Formula & Space group & System & Method & Remark & Net spin moment of the cell [μB] & Largest spin moment on one atom [μB] \\
\hline
4H-ZnS & - & Hf_Zn center (site 2 of 2), 1/16 substitution & DFT (r2SCAN) & doubtful: the moment doesn't fit the electron count, so bands are partly filled on this k-mesh & 1.889 & 0.801 \\
CaCuW2O8 & #2 & H_i× center, 36-atom simulation cell & SOGGA & doubtful: the run may have ended in a false, metastable or unconverged electronic or spin state & 0.001 & 0.000 \\